Calculated properties

| Crystal | Space group | Theory | Result | experimental value |
|---|---|---|---|---|
| Mn7O8 | I-4 | r²SCAN+U | largest site-resolved magnetic moment 4.01 Bohr magnetons; saturation magnetization 0.30 T; E(lowest non-FM order) − E(FM) -145 meV per magnetic atom | - |
| NaV2HSe2 | C2/m, No. 12 | HSE | computed electronic band gap 1.50 eV | - |
| magnesium hexafluorozirconate (MgZrF6) | Fm-3m, No. 225 | HSE | V/N 15.9 Å³/atom | - |
| MnBr2·2H2O | C2/m, No. 12 | r²SCAN+rVV10 | ρ 3.25 g cm⁻³; energy relative to the most stable decomposition products 0 meV/atom; atomisation energy per atom 3.52 eV per atom | density 3.102 g/cm³ (single crystal, 298 K, X-ray density, X-ray Weissenberg) |
| CrMoBr6 | Fdd2, No. 43 | r²SCAN+rVV10 | computed Eg^dir 1.35 eV | - |
| SnAs2S | Pmn21, No. 31 | r²SCAN+rVV10 | formation energy -0.25 eV per atom | - |
| BiMnTeO6 | C2, No. 5 | r²SCAN+U | net magnetization 0.44 Bohr magnetons per atom | - |
| plumboselite (Pb3O2(SeO3)) | Cmc21 | GGA-PBE | computed Eg^dir 2.48 eV | - |
| Au3Ga2Sn | P63/mmc, No. 194 | r²SCAN | bulk modulus K 94 GPa | - |
| HfTi2O2 | Cmmm | r²SCAN | ρ 8.43 g cm⁻³; energy relative to the most stable decomposition products 82 meV/atom; atomisation energy per atom 6.56 eV per atom; DOS at the Fermi level 0.31 per eV per atom | - |
| AlSi2As | I-42d | r²SCAN+rVV10 | V/N 22.1 Å³/atom | - |
| Cs2PbCdF6 | Fm-3m, No. 225 | r²SCAN+rVV10 | V/N 19.8 Å³/atom | - |